DFT results

Task: estimate the r2SCAN+D3(BJ) result for Ta4WSe10 (space group Cm).
Answer: mean spacing of the layers 6.443 Å

Q: What does HSE06+D3 give for ScSbSe2Te (space group Cm)?
A: The mean spacing of the layers is 9.872 Å.

Task: estimate the r2SCAN+rVV10 result for Ge₃S₂I₂ (space group C2/m).
Answer: mean spacing of the layers 7.780 Å

Task: estimate the HSE06+D3 result for MgSn4ZnO6 (space group Cm).
Answer: mean spacing of the layers 4.805 Å

Task: estimate the r2SCAN+D3(BJ) result for Ga₆Te₄SeS (space group Cm).
Answer: mean spacing of the layers 7.491 Å

Q: What does HSE06+D3 give for WMoSe₂Te₂ (space group C2/m)?
A: The mean spacing of the layers is 6.802 Å.

Task: estimate the r2SCAN+rVV10 result for NbCr₂Se₆ (space group C2/m).
Answer: mean spacing of the layers 5.927 Å

Q: What does r2SCAN+D3(BJ) give for ZrS₃ (space group P2₁/m)?
A: The mean spacing of the layers is 8.910 Å.

Task: estimate the rev-vdW-DF2 result for Ge2SSe (space group P21/c).
Answer: mean spacing of the layers 5.405 Å

Task: estimate the r2SCAN+D3(BJ) result for AlB₇N₄P₄ (space group Cm).
Answer: mean spacing of the layers 13.26 Å

Q: What does r2SCAN+rVV10 give for Tl₂ReBr₆ (space group C2/m) (remark: not the ground state)?
A: The mean spacing of the layers is 6.059 Å.

Q: What does HSE06+D3 give for ordered Hf₀.₂Zr₀.₈Se₂ (space group C2/m)?
A: The mean spacing of the layers is 6.314 Å.

Q: What does r2SCAN+D3(BJ) give for Ge₃AsP₂ (space group C2/m)?
A: The mean spacing of the layers is 6.677 Å.

Task: estimate the r2SCAN+rVV10 result for MnPtSe₄ (space group C2/m) (remark: not the ground state).
Answer: mean spacing of the layers 5.515 Å

Q: What does r2SCAN+D3(BJ) give for MoReS₄ (space group Pm)?
A: The mean spacing of the layers is 6.112 Å.

Task: estimate the r2SCAN+D3(BJ) result for Hf₂Ti₂Se₅Te₃ (space group Pm).
Answer: mean spacing of the layers 6.460 Å

Q: What does r2SCAN+D3(BJ) give for TaWS₂Se₂ (space group Cm)?
A: The mean spacing of the layers is 6.245 Å.

Task: estimate the r2SCAN+D3(BJ) result for NbMo2S2Se4 (space group Cm).
Answer: mean spacing of the layers 6.285 Å

Task: estimate the r2SCAN+D3(BJ) result for HfZrSSe₃ (space group Cm).
Answer: mean spacing of the layers 6.127 Å

Task: estimate the r2SCAN+D3(BJ) result for Hf₃Ti₂S₄Se₆ (space group Cm).
Answer: mean spacing of the layers 6.031 Å

Task: estimate the HSE06+D3 result for ZrSnSe₄ (space group P2/c).
Answer: mean spacing of the layers 6.393 Å

Task: estimate the HSE06+D3 result for Hf₂ZrTiSe₈ (space group C2/m).
Answer: mean spacing of the layers 6.276 Å

Q: What does HSE06+D3 give for PoHgSe2 (space group C2/m)?
A: The mean spacing of the layers is 3.818 Å.

Task: estimate the r2SCAN+D3(BJ) result for Zr4TaS10 (space group C2/m).
Answer: mean spacing of the layers 5.854 Å

Q: What does HSE06+D3 give for Sb₂STe₂ (space group Pm)?
A: The mean spacing of the layers is 10.05 Å.

Task: estimate the r2SCAN+D3(BJ) result for ThBrCl (space group P21/m).
Answer: mean spacing of the layers 7.353 Å

Task: estimate the rVV10 result for CaSn₂Br₆ (space group C2/m).
Answer: mean spacing of the layers 6.154 Å

Task: estimate the r2SCAN+D3(BJ) result for Hf₂ZrSe₆ (space group C2/m).
Answer: mean spacing of the layers 6.189 Å

Task: estimate the r2SCAN+rVV10 result for TaMo₃Se₈ (space group Pm).
Answer: mean spacing of the layers 6.420 Å

Task: estimate the rev-vdW-DF2 result for RuInI₆ (space group C2).
Answer: mean spacing of the layers 6.481 Å

Task: estimate the rVV10 result for PtSnV₂Se₈ (space group C2/m).
Answer: mean spacing of the layers 5.679 Å

Q: What does r2SCAN+D3(BJ) give for TaMoS₂Se₂ (space group P2/m)?
A: The mean spacing of the layers is 6.273 Å.